Computed values

clean W(110), surface W atom (bonded to 10 W, and to 2 C and Hf of the adsorbate; 0.1 Å above the adsorbate-free surface's top heavy atom) beside reacted HfCp2Me2 (split into C10H10Hf (on W) and 2 × CH3 (on W)), coverage 0.88 per nm² by r²SCAN+rVV10 (remark: other products may be lower) => min. W-W bond distance 2.72 Å, longest W–W bond 3.24 Å, W–C(ads) bond length 2.32 Å, W–Hf(ads) bond length 3.11 Å